formula; space group; case; functional; result
Pb5Cu2Se6; C2/m; wavelength: 248; HSE06; "refractive index n at 248 nm from the HSE06 band structure 1.42; birefringence Δn (λ = 248 nm, HSE06 bands) 0.155"
In2PN; I-42d; (102) surface; r²SCAN; IP 5.27 eV
Bi2ZnHfCs4Te2; Pccm; -; r²SCAN; "mass density 5.16 g/cm³; energy above the lowest-energy combination of other phases 61 meV atom⁻¹; cohesive energy 2.75 eV/atom"
ZnBi2O6; P4_2/mnm; temperature: 300, grain: 50; r²SCAN; "4ph scattering rate Γ_4ph normalised by the total rate for heat-carrying modes at 300 K (BTE with r2SCAN force constants) 7.3 %; κ-weighted median phonon MFP (r2SCAN, BTE, 300 K) 31.7 nm; r2SCAN lattice thermal conductivity for 50 nm grains normalized to the bulk value at 300 K 58 %"
ordered W0.5Mo0.5N2; P-6m2; temperature: 300, grain: 20; Boltzmann equation in the hybrid HSE06; "average κL at 300 K (HSE06, BTE) 149.26 W/mK; min. principal κL (300 K, BTE, HSE06) 110.65 W/mK; lattice thermal conductivity anisotropy ratio κ_max/κ_min at 300 K (BTE, HSE06) 1.52; average phonon linewidth as a percentage of frequency at 300 K from a BTE calculation at the HSE06 level 0.19 %; κC/(κP + κC) at 300 K (phonon BTE, HSE06) 0.02 %; average lattice thermal conductivity at 300 K for a grain size of 20 nm (HSE06) 15.1 W/mK"
Zn2CaSrO4; P2_1/c; -; r²SCAN; ΔHf -2.34 eV/atom
LiMg3Ti2B12; P6mm; compare: mixture; LDA; "volume in the local-density approximation 8.74 Å³/atom; LDA-calculated formation enthalpy ΔHf at 0 K -0.447 eV/atom"
Ir2Ba3O9(0001) surface; R3m; -; r²SCAN; γ_surf 0.43 J/m2